Formula  Symmetry  System  experimental value  Theory  Remark  Result
Au2 Sc1  I4/mmm  -  -  DFT (r2SCAN)  -  softest optical mode frequency at q = 0 (negative if unstable) 92.02 1/cm
C6 Ge1 Si5  P31m  +1% biaxial strain parallel to (10-10), zero out-of-plane strain  -  PBE+D3(BJ)  -  calculated minimum direct band gap 2.355 eV
Fe2 Pd1 Pt1  P4/mmm  -  -  EAM (force field)  -  mean atomic volume 13.0 Å3/atom
Sc7AlN8  P2/m  -  -  PET-OMat-S (machine-learned potential)  -  incompressibility 197 GPa
ordered GeS0.125Se0.875  Pm  [010] axis strained uniaxially by -2.4%  -  HSE06@PBE  -  calculated VBM–CBM gap 1.24 eV
Pd1 Sc1  Pm-3m  -  -  DFT (PBEsol)  -  DOS within ~0.2 eV of E_F 0.672 states/eV per atom; ⟨v_F⟩ 6.270 10⁵ m/s
Pb5STe4  I4/mmm  -  -  GFN1-xTB (tight binding)  -  C44 12.75 GPa
As1 Cl1 Mg2  R3m  -  -  DFT (PBE)  doubtful  polycrystalline shear modulus in the Voigt-Reuss-Hill approximation 6.91 GPa; Hill-averaged Young's modulus 19.07 GPa; C11 56.31 GPa; C12 43.82 GPa; C13 14.02 GPa; C33 23.92 GPa
wurtzite zinc oxide  -  [0001] axis strained uniaxially by -1.5%  unstrained ZnO (hexagonal, P63mc): band gap 3.3 eV  GW (G0W0 from PBE)  -  calculated minimum direct band gap 2.090 eV
ordered Pd2Ge0.5Si0.5  P-6m2  -  -  DFT (PBE)  -  mean atomic volume 14.9 Å3/atom
Ag3 V1  Pm-3m  [111] axis strained uniaxially by +1%  -  DFT (PBEsol)  -  net spin moment 0.88 μ_B/atom
L10 PtZn  -  -  -  DFT (LDA)  -  DOS within ~0.2 eV of E_F 0.207 states/eV per atom; ⟨v_F⟩ 11.80 10⁵ m/s
Pb3Si5  R3m  -  -  DFT (PBE)  -  crystal density 5.646 g/cm3; avg. NN distance r_NN 2.512 angstrom; cell parameter a 4.285 angstrom; lattice constant c 42.27 angstrom; average distance from the Pb site to its 4 nearest neighbors 2.728 angstrom
AuCu3-type YIn3  Pm-3m  -  -  DFT (PBEsol)  -  softest optical mode frequency at q = 0 (negative if unstable) 95.20 1/cm
ordered AlP0.5Sb0.5  R3m  under 1 GPa pressure  -  DFT (PBE)  -  mean atomic volume 24.8 Å3/atom
hcp Ni  P63/mmc  -2.4% biaxial strain in the (11-20) plane, other dimensions held  unstrained Ni (Fm-3m): saturation moment per atom 0.6 μB (bulk)  DFT (PBEsol)  -  net spin moment 0.61 μ_B/atom
ordered Hg0.5Zn0.5S  R3m  under 4 GPa pressure  -  HSE06@PBE  -  calculated minimum direct band gap 1.423 eV
Ge3 Ni3 Pt1 Si1  Pm  -2.4% biaxial strain parallel to (001)  -  DFT (PBE)  -  DOS within ~0.2 eV of E_F 0.365 states/eV per atom
Be2 Ti1  Fd-3m  under 9 GPa pressure  -  DFT (PBE)  -  mean atomic volume 10.4 Å3/atom
O8 Si3 Ti1  C2  -  -  rigid-ion Morse (force field)  -  mean atomic volume 15.2 Å3/atom
spinel CuRh4FeS8  F-43m  -  -  DFT (PBEsol)  -  crystal density 5.715 g/cm3; avg. NN distance r_NN 2.267 angstrom; cell parameter a 9.709 angstrom; average distance from the Rh site to its 6 nearest neighbors 2.350 angstrom
As3 Fe2 O10  P21/m  -  -  DFT (r2SCAN)  -  largest on-site spin moment 3.960 μ_B
C4 Ge3 Hf1 Si6  R3m  -  -  DFT (PBE)  -  E_form 0.09 eV/atom
Ge1 Sb2 Se4  -  2D sheet  -  SCAN  -  calculated VBM–CBM gap 0.17 eV